Calculated properties

Calculations on B2S2O9 [C2] (+1.5% biaxial strain in the (001) plane) with r²SCAN+D3(BJ) yield a theoretical band-gap energy of 7.63 eV.
Calculations on Na2BaSrB2O6 [Cm] with r2SCAN yield a theoretical band-gap energy of 4.40 eV.
Measurements on unstrained BaTiO3 (tetragonal, P4mm) find a band gap of 3.2 eV (approximate). Calculations on tetragonal barium titanate (applied [100]–[001] shear of +1.8%) with MN15 yield a theoretical band-gap energy of 5.26 eV.
With LDA, we obtain for Zr2PdLi3Al2 [P3m1] a theoretical band-gap energy of 0.00 eV.
Calculations on Mg2Co2Si [P4/mbm] with r2SCAN yield a theoretical band-gap energy of 0.00 eV.
With HSE06, we obtain for CuHg2AlSe4 [Cm] (uniaxial [001] strain of +1%) a theoretical band-gap energy of 0.60 eV.
With HSE06, we obtain for Rb4NaLiB2P4 [Cm] a theoretical band-gap energy of 2.43 eV.
With r2SCAN, we obtain for Sr2HfSnO6 [C2/m] (at a pressure of 10 GPa) a theoretical band-gap energy of 5.47 eV.
Calculations on TiCoRhSi [Cmmm] with vdW-DF-cx yield a theoretical band-gap energy of 0.00 eV.
Calculations on Hf4CoNi3Si4 [Pmm2] with HSE06 yield a theoretical band-gap energy of 0.00 eV.
Calculations on C6N6O3 [P2_1] with HSE06+D3(BJ) yield a theoretical band-gap energy of 3.78 eV.
Calculations on C4I2F6Te [C2/c] with HSE06+D3(BJ) yield a theoretical band-gap energy of 3.06 eV.
Calculations on IrRhNi2Al4 [R-3m] with HISS+SOC yield a theoretical band-gap energy of 0.00 eV.
Calculations on CaZnGe2O6 [R-3] with HSE06 yield a theoretical band-gap energy of 5.05 eV.
With DD-RSH-CAM, we obtain for CdZrN2 [P3m1] (lattice fixed to that of ZnZrN2) a theoretical band-gap energy of 3.30 eV.
Calculations on C7H3IN4 [P21] (at 4.5 GPa) with HISS yield a theoretical band-gap energy of 3.22 eV.
Calculations on MoInF6 [Fm-3m] with HSE06 yield a theoretical band-gap energy of 3.01 eV.
Calculations on LaNi2S4 [I4_1/a] with rMS-RPBEl yield a theoretical band-gap energy of 0.00 eV.
Calculations on Ag2HgSnSTe3 [Cm] (+1.6% biaxial strain in the (010) plane) with r2SCAN (remark: doubtful: the gap is so narrow that the bands may be crossed or inverted) yield a theoretical band-gap energy of 0.11 eV.
Calculations on C14H12N2S4 [P-1] (at a pressure of 2 GPa) with r²SCAN+D3(BJ) yield a theoretical band-gap energy of 0.88 eV.
With PBEsol, we obtain for Ba2SnBi2 [Cmc2_1] a theoretical band-gap energy of 0.00 eV.
With SOGGA, we obtain for Sn3Si [Imm2] (at 1.5 GPa) a theoretical band-gap energy of 0.00 eV.
Calculations on Pb2SnTiO6 [P4/mmm] with QSGW yield a theoretical band-gap energy of 3.73 eV.
With PBEsol, we obtain for Cs2La2OSe3 [P3m1] a theoretical band-gap energy of 1.42 eV.